Computed values

HSE06 run on cubic BAs [#216], bismuth atom occupying a boron lattice site (BiB), most stable configuration of each charge state (remark: not checked against measurements) finished: E(0/+1) - E_VBM = 1.05 eV, rate of change with pressure of ET − EV for the (+1/0) level = -4 meV/GPa, pressure dependence of the (+1/0) level depth below EC, d(EC − ET)/dP = -3 meV/GPa
LAK on r²SCAN geometries run on a-InGaZnO (In:Ga:Zn = 1:3:2), O atom (bonded to 1 In and 2 Ga; 3.49 Å from the defect) at an O vacancy (charge +2; the missing O was bonded to 3 Ga; nearest metals Ga at 1.9 Å, Ga at 2.1 Å, Ga at 2.4 Å, Ga at 3.3 Å and Ga at 3.3 Å) (remark: such values missed their lab check; a learned potential made the glass; includes a lasting rearrangement of the glass) finished: ¹⁷O quadrupole coupling C_Q (eQV_zz/h) = 3.55 MHz
ωB97M-V//ωB97X-D3(BJ) run on gas-phase ligand-exchange reaction SiF4 + AlI3 → SiF3I + AlFI2 finished: ratio of the Eckart tunneling-corrected to the uncorrected rate constant for the highest TS at 100 °C = 1, ratio of the Eckart tunneling-corrected to the uncorrected rate constant for the highest TS at 200 °C = 1, ratio of the Eckart tunneling-corrected to the uncorrected rate constant for the highest TS at 300 °C = 1, ratio of the Eckart tunneling-corrected to the uncorrected rate constant for the highest TS at 400 °C = 1
r²SCAN ΔSCF on r²SCAN+rVV10 geometries run on amorphous HfO2 with 6.7 OH groups/nm², surface O atom (bonded to H and Hf, and to Si of the adsorbate; 1.3 Å below the adsorbate-free surface's top heavy atom) beside intact adsorbed SiH2, at a coverage of 0.84/nm² (remark: its lab check passed, but had no case like this; one small patch, and a learned potential made the glass; at best metastable, as a reacted form is lower; a bond of the surface opens) finished: O 1s core-level binding energy (CLBE, from the surface's pre-adsorption vacuum level, aligned to one measured peak) = 537.05 eV, EB(O 1s) − EB(substrate O 1s) = 2.70 eV, initial-state O 1s chemical shift referenced to the substrate signal = 1.49 eV, ΔBE_final(O 1s) vs. substrate peak = 1.21 eV
BEEF-vdW on rescaled rev-vdW-DF2 geometries run on single Pd-for-Pt substitution 4.0 Å under the terminating Si plane of PtSi(011), axes chosen so that b < a < c (remark: the same calculation in rev-vdW-DF2 missed its lab check on pure metals) finished: E_sub (Pd replacing Pt, solid Pd and Pt as references) = 0.23 eV
rev-vdW-DF2 run on (101) surface of α-cristobalite SiO2 with 4.9 Q³ silanols/nm², band of the rock of CH3 bonded to Si (the highest in wavenumber of 3 such; 3 modes per cell) at the reacting site before the step O-SiMe3* + [AlMe2(OiPr)]2 → O-Al2Me3(OiPr)2* + SiMe4 (earlier: SiMe3(NMe2) binds at O-H and loses NMe2 as HNMe2), in-plane cell area of 1.6 nm² (remark: such values missed their lab check in r2SCAN+rVV10) finished: intensity-weighted band center in the harmonic approximation = 839 cm-1
LAK on r²SCAN geometries run on amorphous indium zinc oxide with an atomic In:Zn ratio of 1:1, Zn atom (bonded to 4 O at 1.91 to 2.25 Å), defect-free, melt-quenched sample 5 (remark: such values missed their lab check; a learned potential made the glass) finished: C_Q (e²qQ/h) of ⁶⁷Zn = 37.5 MHz
r2SCAN run on W diffusion along the symmetrical [1-10] tilt boundary (Σ = 3, (111) boundary plane) in face-centred cubic Rh (remark: this method missed its lab check) finished: ΔE for moving the solute from its most stable bulk Rh site to the segregation site (negative = downhill) = -0.06 eV
rev-vdW-DF2 run on reaction Ir(CH2CHCHCH2)Cp(g) + 4/3 O3(g) → Ir(s) + CpH(g) + 5/6 CH2CHCHCH2(g) + 2/3 CO2(g) + 4/3 O2(g) (remark: this method missed its lab check, putting depositions too far uphill) finished: ΔE_rxn (electronic) = -5.09 eV, free energy of reaction, ΔGr, at 200 °C and a partial pressure of 1 bar for each gas = -6.31 eV, free energy of reaction, ΔGr, at 300 °C and a partial pressure of 1 bar for each gas = -6.56 eV, free energy of reaction, ΔGr, at 400 °C and a partial pressure of 1 bar for each gas = -6.81 eV
PBE0-D3(BJ) run on the gas-phase reaction Hf(OMe)3(OiPr) → Hf(OMe)3 + OiPr (remark: not checked against measurements) finished: entropy of reaction at 298 K and 1 bar = 184 J/(mol K)
spin-polarized r²SCAN+rVV10 on geometries relaxed without spin run on tetragonal P4mm PbZr0.5Ti0.5O3(001) ferroelectric capacitor with Cr(001) electrodes under short-circuit boundary conditions, 17 cation planes thick, ending in PbO, ordered alloy, bcc Cr strained to fit the film, abrupt single-domain model (remark: the same calculation in r2SCAN+rVV10 missed its lab check; sensitive to spin; a band edge is near the Fermi level in r2SCAN+rVV10, so carriers may spill into the film; electrons in the film probably pin an interface's barrier; includes any change in the interface's bonding) finished: ΔΦB for electrons (P away from electrode − P toward electrode) = -0.15 eV
binary-encounter-Bethe (BEB) theory on G0W0 levels//ωB97X-D3(BJ) run on gaseous Zn(O2CH), name: (formato)zinc (remark: not checked against measurements) finished: 70 eV total electron ionisation (EI) cross-section = 7.92 Å², 100 eV total electron ionisation (EI) cross-section = 8.15 Å², 200 eV total electron ionisation (EI) cross-section = 7.27 Å², 500 eV total electron ionisation (EI) cross-section = 4.86 Å², 1000 eV total electron ionisation (EI) cross-section = 3.15 Å²
r²SCAN-D4/SMD//B3LYP-D4 run on the aqueous cleavage of the In-O bond of In(OH)2(H2O)-OSn(OH)3 (a cluster model of an oxide of In, Ga, Zn or Sn, such as IGZO or ITO) by H2O2 (keeping its O-O bond), 3 further explicit waters, etchant at 1 mol/L, a path on which the metal first binds the new group (remark: this method missed its lab check; the change with temperature is unreliable; the metal has fewer neighbors than in many solids, so may react far more easily than its film; the metal may hold too few waters; ωB97M-V's barriers on metals are below measured ones; forms with a further bridge, which can be much lower, were left out) finished: log10(k_Eyring/s⁻¹) per bond at 80 °C with 1 mol/L etchant = 5.6
PBEsol run on polar orthorhombic (space group No. 29) HfO2 with Sr on 3.12% of cation sites, compensating V_O on 1.56% and uncompensated V_O on 3.12% of O sites, fully relaxed (zero stress), one Hf31SrO61 SQS realization, single ferroelectric domain, Voigt axes 1 ∥ long lattice vector and 3 ∥ P counted from fluorite (remark: not checked against measurements) finished: stiffness matrix element C44 = 84 GPa, stiffness matrix element C55 = 81 GPa, stiffness matrix element C66 = 116 GPa
rev-vdW-DF2//r²SCAN+rVV10 run on H-passivated InN(0001), reaction Al(CH3)3(g) + H* → Al(CH3)2* + CH4(g) (exchange with a surface group; the molecule's C atom bonds to the surface group's H atom, and the rest of the molecule stays on the surface) at a surface In atom, 0.75 ML H coverage, 1.30 nm² surface cell (remark: not checked against measurements; a carrier lies partly on the slab's underside; the barrier may be largely the molecule's release from another site) finished: activation energy from the adsorbed state = 1.00 eV, saddle-point energy relative to the separated reactants = 0.02 eV
HSE06 run on rock salt MgO, vacancy–sodium complex (VMg–NaMg), charge 0, spin 3/2, about Cs symmetry, nucleus: O with 5 Mg at 2.04 to 2.08 Å, 3.05 Å from the atom with the most spin, mean of 2 alike finished: oxygen-17 hyperfine interaction tensor eigenvalue closest to zero = -1.01 MHz, ¹⁷O principal hyperfine coupling constant (middle by magnitude) = 1.24 MHz, principal component of A(¹⁷O) with the largest absolute value = -14.0 MHz, core contribution to the ¹⁷O Fermi contact term = 5.27 MHz
HSE06 on r²SCAN+rVV10 geometries run on monoclinic (P21/c) ZrO2 with Al on 6.25% of the cation sites and Cl on 3.12% of the anion sites, stress-free, one quasi-random Zr30Al2O62Cl2 cell (remark: not checked against measurements) finished: highest occupied level relative to that of the polar Pca2_1 phase, aligned at the anions = -0.08 eV, CBO with respect to the polar Pca21 phase, aligned at the anions = -0.13 eV
RPBE on r²SCAN geometries run on added Ti atom in a-Ru46W28N26, relaxed from the largest voids, site-averaged (remark: not checked against measurements; a learned potential made the glass; the glass settled further at some sites) finished: insertion energy relative to bulk Ti = -1.37 eV
optB88-vdW on rev-vdW-DF2 geometries run on clean Au(111) single-crystal surface, ordered monolayer of the phosphonic acid C6H2F5O3P (R-PO(OH)2 → RPO3H* + ½ H2, R = pentafluorophenyl), 2.75 molecules per square nanometre, with 1 in the computational cell (remark: not checked against measurements; without the herringbone reconstruction) finished: reaction energy per molecule relative to the uncoated surface and gas-phase molecules (negative = favorable) = -0.84 eV
ωB97M-V/SMD//B3LYP-D4 run on Si-O bond breaking by HF in aqueous solution at the Si(OH)-O corner of a Si4O6 cage otherwise decorated with H, modelling SiO2, 3 additional explicit water molecules, 1 M etchant, associative mechanism (remark: this method missed its lab check) finished: electronic energy ΔE of the prereaction complex referenced to the free reactants = -35.9 kJ/mol
r2SCAN run on a-InGaZnO (In:Ga:Zn = 5:1:6), Zn atom (bonded to 4 O; 3.82 Å from the defect) at an O vacancy (charge +2; the missing O was bonded to 2 In and 2 Zn; nearest metals Zn at 2.1 Å, In at 2.2 Å, In at 2.6 Å, Zn at 2.8 Å and Zn at 3.1 Å) (remark: not checked against measurements; a learned potential made the glass; without the cell's charged background, about 0.2 eV higher per unit of positive charge; with the core hole its sign may differ) finished: initial-state Zn 1s core-level binding energy shift relative to the Zn average in the defect-free film = 0.35 eV, Zn 1s binding energy shift in the initial-state approximation, relative to the same atom without the defect = 0.13 eV
RPBE on r²SCAN+rVV10 geometries run on one Sc atom on free-standing graphene with a 555-777 divacancy (remark: the same calculation in r2SCAN+rVV10 missed its lab check) finished: adsorption energy at the most stable site, relative to the isolated atom (positive = bound) = 2.99 eV, saddle-point energy for permeation relative to the free atom = 2.00 eV, energy relative to an adatom on the pristine sheet at its deepest site = -2.13 eV, transition-state energy for passing through the sheet, relative to an adatom on the pristine sheet = 2.85 eV
r²SCAN on r²SCAN+rVV10 geometries run on glassy GeSe2, one N2 molecule, at one supercell's bottleneck, with a closest N–Se contact of 3.01 Å and its centre 2.02 Å from the nearest atom of the empty host (remark: not checked against measurements; a learned potential made the glass) finished: percolation barrier for permeation through the glass, measured from the free gas = 0.90 eV, diffusion activation energy ED (maximum along the most favourable pathway through the glass, measured from the most stable site) = 0.81 eV
harmonic transition-state theory on rev-vdW-DF2 run on reaction TiCpCl3* + H* → TiCl3* + CpH* on Si/Ti-terminated C54-TiSi2(131) (axes a < b < c) (remark: this method missed its lab check on barriers; the saddle is only one stage's, and another may be higher; DFT didn't follow the whole path) finished: log10(kf/s⁻¹) at 200 °C, per site at unit coverages = -3.1, log10(kf/s⁻¹) at 300 °C, per site at unit coverages = -0.4, log10(kf/s⁻¹) at 400 °C, per site at unit coverages = 1.5, base-10 logarithm of the per-site reverse rate constant in s⁻¹ at 300 °C and unit coverages = -6.1
rev-vdW-DF2 run on clean rutile TiO2 (110) surface, ordered monolayer of the carboxylic acid C12H24O3 (R-COOH → RCOO* + H*, R = 11-hydroxyundecyl, H* on a surface anion), 3.49 molecules per square nanometre, with 2 in the computational cell (remark: this kind of calculation missed its lab check; sensitive to the slab's thickness; such tilts were far too large) finished: average chain tilt angle with respect to the surface normal = 51 degrees
PBE0-D3(BJ)/SMD//B3LYP-D4 run on Si–C cleavage reaction Si(OSiH3)2(OH)–CH3 + 2 HF in water (cluster model of low-k OSG), 1 M pre-complexed etchant, +3 explicit H2O, associative route (remark: this method missed its lab check) finished: relative Gibbs energy of the pre-reactive complex (25 °C, separated reactants as zero) = 26.2 kJ/mol, ΔG‡(TS1) vs. separated reactants (Si–F formation + H transfer, 25 °C) = 78.5 kJ/mol, Gibbs free energy of the intermediate (adduct) relative to the separated reactants at 25 °C = 62.6 kJ/mol, ΔG(25 °C) for separated reactants → TS2 (2 H transfers accompanying Si–C cleavage) = 173.8 kJ/mol, relative Gibbs energy of the post-reaction complex (25 °C, separated reactants as zero) = -68.3 kJ/mol
B3LYP-D4/C-PCM run on the first transition state in the aqueous cleavage of the Ti-O bond of Ti(OH)3-OTi(OH)3 (a cluster model of TiO2) by F⁻, 2 further explicit waters, etchant at 1 mol/L, a path on which the metal first binds the new group; at this point: Ti-F forms finished: Ti–O_LG distance (LG: leaving group) = 1.819 Å, absolute value of the imaginary frequency = 129 cm-1, forming Ti–F bond distance = 2.684 Å, angle of the bond being formed to the leaving-group bond = 83 degrees
LDA run on Y-doped AlN in the planar-constrained layered hexagonal phase (25% overall cation substitution, dopants only in every other (0001) plane), no external stress, supercell composition Al36Y12N48 (remark: not checked against measurements) finished: energy referenced to the wurtzite polymorph = 163.6 meV per formula unit
r2SCAN run on Ta4N5 [I4/m], Mn on N's site, the lowest of the inequivalent sites (remark: not checked against measurements) finished: heat of solution of manganese (references: bulk Mn, N2) = 2.97 eV
PBEsol on HSE06 geometries run on beta-Ga2O3, hydrogen–lithium complex (H_i–Li_Ga), charge 0, spin 1/2, on the Ga site with 4 O at a mean 1.84 Å, about C1 symmetry, nucleus: Ga with 4 O at 1.83 to 1.86 Å, 3.28 Å from the atom with the most spin (remark: the isotropic part lacks core polarization) finished: Fermi contact term for ⁶⁹Ga = -22.0 MHz, axial hyperfine coupling constant b of ⁶⁹Ga (with A∥ = a + 2b) = 0.68 MHz
HSE06 run on near-interface Ga vacancy in a pseudomorphic Al0.25Ga0.75N/GaN(0001) heterostructure, 3.6 Å deep in GaN from interface 1, the Ga-polar (0001) face of GaN in contact with Al0.25Ga0.75N, 4-fold N coordinated (remark: one site in one model; this method missed its lab check) finished: A_iso(14N) of the atom with the highest spin population, q = -1 = 18.8 MHz
r2SCAN run on HfZrO4 [Pc], Si on Hf's site next to a vacancy of O, on the O site with 2 Hf + 1 Zr neighbours at a mean 2.11 Å, net spin 0 μB at charge 0 and 1 μB at charge -1, in a metastable form at charge -1 (remark: it has rearranged away from the named sites; the host also self-traps holes; such energies were too low in their lab check) finished: Eem for hole capture at q = -1 (vertical, if radiative) = 3.39 eV